Computed values

Formula	Space group	Functional	Result
AgTi4S8	C2/m	r2SCAN meta-GGA	unscreened free-carrier plasma energy ħω_p 2.20 eV; smallest eigenvalue of the unscreened plasma frequency tensor 1.24 eV; ħω of the lowest plasmon 0.63 eV; transparency window width above the plasmon energy 0.00 eV; opaque-surface solar absorptance α_sol 65 %; daylight transmission at 10 nm thickness 41 %
cubic barium plutonium americium oxide (Ba2PuAmO6)	Fm-3m, #225	r2SCAN shifted to the HSE06 gap	linear absorption coefficient (direct transitions, 589 nm) 0.00 per μm; photovoltaic efficiency limit of a 0.5 μm film from direct optical transitions 7.0 %